Simulation summary

Within HSE06, a neutral Ir-on-Pt antisite in La8RuIrPt2 [P2/m] (24-atom cell, from the pure elements) (remark: doubtful: it includes the strain energy of another functional's geometry) is found to have a ΔE<sub>f</sub> of 0.54 eV. Within WC, a (10-10)-oriented surface of Pd<sub>3</sub>Sc<sub>2</sub>Mg [P-3m1, trigonal] (film 11.9 angstroms in thickness) (remark: doubtful: it includes the strain energy of another functional's geometry) is found to have a specific surface energy of 1.58 J m⁻². Within PBEsol, Ag<sub>5</sub>Pt<sub>3</sub> [Cmmm, orthorhombic] is found to have an incompressibility of 170 GPa. A (010)-oriented surface of Li<sub>3</sub>Cs<sub>2</sub>At<sub>5</sub> [C2/m, monoclinic] (film 4.8 angstroms in thickness) was studied in r²SCAN, where its specific surface energy equals 0.11 J m⁻². Within HISS, a (11-20)-oriented surface of SnCa<sub>2</sub>Te<sub>3</sub> [P-3m1, trigonal] (film 11.1 angstroms in thickness) (remark: doubtful: it includes the strain energy of another functional's geometry) is found to have a specific surface energy of 0.54 J m⁻². NiPd<sub>2</sub>Te<sub>6</sub> [P-31m, trigonal] was studied in PBEsol, where its volume per atom equals 23.4 A^3/atom. Within LDA, a hafnium atom occupying a niobium lattice site in NbSr<sub>2</sub>N<sub>3</sub> [C2/c, monoclinic] (1 out of 4) is found to have a net spin magnetic moment per cell of 1.001 Bohr magnetons and a maximum site-projected spin moment of 0.297 Bohr magnetons. PdRb<sub>2</sub>H<sub>2</sub> [I4/mmm, tetragonal] was studied in r²SCAN, where its CBM effective mass equals 0.36 m0.